First-principles data

Compound	Symmetry	Case	Theory	Result
GeO₁₂Rb₂W₃	P4₃32, #212	-	r2SCAN	bulk modulus 138 GPa
RaNiC2	P4/nmm	-	r²SCAN+rVV10	energy of formation -0.04 eV per atom
ordered GaSe₀.₂₅S₀.₇₅	P6₃/mmc, #194	-	HSE06	volume 25.2 Å³ per atom
BLaN₂	R-3c, #167	-	HSE06	theoretical least direct gap 3.09 eV; theoretical band gap with spin-orbit coupling 3.06 eV
CaCu₂O₄	Fmmm, #69	-	r2SCAN	bulk modulus 89 GPa
rynersonite (calcium metatantalate)	-	carriers: electrons	HSE06 with spin-orbit coupling where it matters, over all directions	mean electron mass 1.58 electron masses
CsIrO₃	P6₃/mmc, #194	-	r2SCAN	volume 18.2 Å³ per atom
Nb₂O₁₀Rb₂Sr₂Ti	Ccc2, #37	-	r2SCAN	mean surface energy of the equilibrium shape 0.34 J/m²; share of the equilibrium shape on its main form of face 73 %
Mg₂Sn₅Te₈	P-3m1, #164	-	PBEsol	net moment 0.00 μB per atom
orthorhombic ZnSiN2	Pna21	element: Si	r2SCAN	mean screening shift of Si 2p3/2 1.37 eV
B₁₂Ba₂LiNaSe₂	C2/m, #12	-	r2SCAN	energy of formation -0.61 eV per atom
K₃Sc₄Te₈	P6₃/mmc, #194	-	r²SCAN+rVV10	bulk modulus 30 GPa
O₂Ra	I4/mmm, #139	-	HSE06	theoretical band gap 4.07 eV
As₂SeSr₄	I-42d, #122	-	r2SCAN	density 4.56 g/cm³; energy above competing phases -14 meV/atom; cohesive energy 3.86 eV/atom
stannite-type copper zinc germanium sulfide	-	-	r2SCAN	net moment 0.00 μB per atom
SiC (silicon carbide)	I4cm, #108	-	HSE06	net moment 0.00 μB per atom